DFT results

ScLuGeSiO7 in P1
functional: r2SCAN meta-GGA
density: 5.217 g/cm³
mean distance to the nearest neighbour: 1.762 Å
lattice constant a: 4.809 Å
lattice constant b: 5.477 Å
lattice constant c: 5.534 Å
mean distance from Sc to its 6 nearest neighbours: 2.128 Å

ordered Si1.5Ge1.5N4 in C2
functional: DFT (PBEsol)
density: 4.714 g/cm³
mean distance to the nearest neighbour: 1.763 Å
lattice constant a: 9.365 Å
lattice constant b: 6.638 Å
lattice constant c: 6.576 Å
β of the conventional cell: 134.4 °

BiSbO2Br2 in Imma
functional: PBE+D3(BJ)
density: 7.083 g/cm³
mean distance to the nearest neighbour: 2.535 Å
lattice constant a: 5.458 Å
lattice constant b: 5.479 Å
lattice constant c: 16.39 Å
mean distance from Bi to its 4 nearest neighbours: 2.398 Å

ZnTl2Cl4 in P21
functional: DFT (PBE)
density: 4.563 g/cm³
mean distance to the nearest neighbour: 2.553 Å
lattice constant a: 7.187 Å
lattice constant b: 7.326 Å
lattice constant c: 9.006 Å
β of the conventional cell: 109.0 °

ordered Mg0.5Zn0.5VF5 in C2
functional: r2SCAN meta-GGA
density: 3.664 g/cm³
mean distance to the nearest neighbour: 1.922 Å
lattice constant a: 8.504 Å
lattice constant b: 6.110 Å
lattice constant c: 7.435 Å
β of the conventional cell: 116.5 °

Fe2GeO4 in Fd-3m
functional: DFT-LDA
density: 5.854 g/cm³
mean distance to the nearest neighbour: 1.860 Å
lattice constant a: 8.260 Å
mean distance from Ge to its 4 nearest neighbours: 1.775 Å
lab value: density 5.51 g/cm³ (spinel, X-ray density, natural brunogeierite), a = 8.411 Å (spinel)

Nb3Se5S in Cm
functional: PBE+D3(BJ)
density: 6.330 g/cm³
mean distance to the nearest neighbour: 2.533 Å
lattice constant a: 5.891 Å
lattice constant b: 10.20 Å
lattice constant c: 6.459 Å
β of the conventional cell: 107.5 °

HfSi in C2/c
functional: DFT (PBE)
density: 10.04 g/cm³
mean distance to the nearest neighbour: 2.569 Å
mean distance from Hf to its 7 nearest neighbours: 2.765 Å
lab value: HfSi (Pnma): density 10.28 g/cm³ (X-ray)

ordered PbTe0.5Se0.5 in P4/mmm
functional: r2SCAN meta-GGA
density: 7.971 g/cm³
mean distance to the nearest neighbour: 3.185 Å
mean distance from Te to its 6 nearest neighbours: 3.186 Å
mean distance from Se to its 6 nearest neighbours: 3.186 Å

ordered CdSe0.125S0.375Te0.5 in P3m1
functional: DFT (PBEsol)
density: 5.527 g/cm³
mean distance to the nearest neighbour: 2.613 Å
lattice constant a: 8.755 Å
lattice constant c: 7.174 Å
mean distance from Se to its 4 nearest neighbours: 2.676 Å
mean distance from S to its 4 nearest neighbours: 2.581 Å

ordered AlSb0.25As0.75 in P-43m
functional: DFT (PBE)
density: 3.752 g/cm³
mean distance to the nearest neighbour: 2.523 Å
lattice constant a: 5.859 Å
mean distance from Sb to its 4 nearest neighbours: 2.629 Å
mean distance from As to its 4 nearest neighbours: 2.508 Å

ordered Hf0.25Zr0.75N in Pm-3m
functional: DFT (PBE)
density: 8.745 g/cm³
mean distance to the nearest neighbour: 2.293 Å
lattice constant a: 4.587 Å
mean distance from Hf to its 6 nearest neighbours: 2.293 Å
mean distance from Zr to its 6 nearest neighbours: 2.293 Å